r2SCAN+rVV10 predicts that a surface Ti atom (bonded to 5 N, and to N of the adsorbate; 0.3 Å above the adsorbate-free surface's top heavy atom) beside the adsorbed product of the step SiH3* → SiH2* + H* (earlier: SiH3(NiPr2) dissociates at its bond to NiPr2) on clean (100)-oriented TiN surface (coverage 0.86 × 10¹⁴ cm⁻²) (remark: the product may have lower forms) has a shortest Ti-N bond distance of 2.09 angstrom, a length of the longest titanium–nitrogen bond of 2.40 angstrom and a Ti–N bond length to the adsorbate of 1.94 angstrom.